r²SCAN+rVV10 predicts that BaScTe2F in P4/mmm has a me* of 0.30 m₀.